According to rev-vdW-DF2 on r2SCAN+rVV10 geometries, a single Si atom on freestanding graphene with one C monovacancy (remark: barely checked against measurements) has a binding energy (at its deepest site, against the free atom, positive if bound) of 8.48 eV. At the RPBE on rescaled r2SCAN geometries level, the substitutional-interstitial Mo-C pair (Mo on the Cu site) in Cu (Fm-3m) (4.09 Å pair in a 108-site cell, 1 host atom common to both first shells, C–Cu coordination number 6) (remark: not checked against measurements) shows a binding energy (positive if they attract) of 0.051 eV. At the rev-vdW-DF2 on r2SCAN+rVV10 geometries level, one Ga atom on free-standing nanoporous graphene with a pore made by removing one carbon hexagon, its 6 rim atoms replaced by N (remark: the same calculation in r2SCAN+rVV10 missed its lab check) shows a binding energy (at its deepest site, against the free atom, positive if bound) of 3.74 eV, an energy relative to the free atom (at the transition state for passing through) of -3.68 eV, an energy relative to an adatom on the pristine sheet (at its deepest site) of -2.72 eV and an energy relative to an adatom on the pristine sheet (at the transition state for passing through) of -2.67 eV. According to rev-vdW-DF2 on r2SCAN+rVV10 geometries, one V atom on suspended graphene bearing a triple-vacancy defect (remark: the same calculation in r2SCAN+rVV10 missed its lab check) has a binding energy (at its deepest site, against the free atom, positive if bound) of 7.71 eV and an energy relative to an adatom on the pristine sheet (at its deepest site) of -6.44 eV. At the r2SCAN+rVV10 level, single Mn atom on free-standing ML 1T-TiS2 with a top-bottom S vacancy pair at the shortest possible separation (remark: this method missed its lab check; includes a lasting relaxation of the sheet; the empty opening is metastable) shows a binding energy (at its deepest site, against the free atom, positive if bound) of 3.25 eV, an energy relative to the free atom (at the transition state for passing through) of -2.16 eV, an energy relative to bulk Mn (at its deepest site) of 0.20 eV, an energy relative to bulk Mn (at the transition state for passing through) of 1.29 eV, an energy relative to an adatom on the pristine sheet (at its deepest site) of 0.30 eV and an energy relative to an adatom on the pristine sheet (at the transition state for passing through) of 1.39 eV. At the RPBE on r2SCAN+rVV10 geometries level, Na single atom + V_S(top) in free-standing 1H-WS2 monolayer (remark: the same calculation in r2SCAN+rVV10 missed its lab check) shows a binding energy (at its deepest site, against the free atom, positive if bound) of 1.63 eV, an energy relative to the free atom (at the transition state for passing through) of 7.13 eV, an energy relative to an adatom on the pristine sheet (at its deepest site) of -1.22 eV and an energy relative to an adatom on the pristine sheet (at the transition state for passing through) of 7.54 eV. According to HSE06+rVV10 on r2SCAN+rVV10 geometries, Ga/h-BN free-standing monolayer with a pentagon-heptagon grain boundary, tilt angle 21.8°, homoelemental B-B bonds (one Ga atom) (remark: the same calculation in r2SCAN+rVV10 missed its lab check) has a binding energy (at its deepest site, against the free atom, positive if bound) of 1.02 eV, an energy relative to the free atom (at the transition state for passing through) of 3.70 eV, an energy relative to an adatom on the pristine sheet (at its deepest site) of -0.72 eV and an energy relative to an adatom on the pristine sheet (at the transition state for passing through) of 4.01 eV. At the PBEsol on rescaled r2SCAN geometries level, the N–N interstitial–interstitial complex in Al (Fm-3m) (supercell of 108 sites, pair distance 2.84 Å, 1 shared host neighbour, each N with 4 neighbouring Al) (remark: not checked against measurements; takes r2SCAN's k-mesh correction, which is too large for this functional; the interaction reaches far, so further shells and periodic images may matter) shows a binding energy (positive if they attract) of 0.316 eV. According to r2SCAN+rVV10, one Hf atom on free-standing monolayer 1T-PtS2 with one S vacancy in the upper face (remark: this method missed its lab check; a lower state that displaces an atom of the sheet isn't counted; a site away from the opening is lower) has a binding energy (at its deepest site, against the free atom, positive if bound) of 8.28 eV, an energy relative to bulk Hf (at its deepest site) of -1.59 eV and an energy relative to an adatom on the pristine sheet (at its deepest site) of -2.45 eV. At the RPBE on r2SCAN+rVV10 geometries level, an isolated Pt atom on suspended single-layer h-BN containing a V_B, strained 2% biaxially in tension (remark: the same calculation in r2SCAN+rVV10 missed its lab check) shows a binding energy (at its deepest site, against the free atom, positive if bound) of 6.19 eV, an energy relative to the free atom (at the transition state for passing through) of -4.99 eV, an energy relative to an adatom on the pristine sheet (at its deepest site) of -5.05 eV and an energy relative to an adatom on the pristine sheet (at the transition state for passing through) of -3.85 eV. According to rev-vdW-DF2, Pb single atom + V_S(top) in free-standing 1H-TaS2 monolayer (remark: the same calculation in r2SCAN+rVV10 missed its lab check) has a binding energy (at its deepest site, against the free atom, positive if bound) of 3.48 eV, an energy relative to the free atom (at the transition state for passing through) of 2.32 eV, an energy relative to bulk Pb (at its deepest site) of -0.33 eV, an energy relative to bulk Pb (at the transition state for passing through) of 5.47 eV, an energy relative to an adatom on the pristine sheet (at its deepest site) of 0.30 eV and an energy relative to an adatom on the pristine sheet (at the transition state for passing through) of 6.10 eV. At the r2SCAN+rVV10 level, a single Cl atom on a pristine freestanding hexagonal SiO2 bilayer (remark: barely checked against measurements) shows a binding energy (at its deepest site, against the free atom, positive if bound) of 0.38 eV and an energy relative to ½ Cl2 (at its deepest site) of 0.91 eV.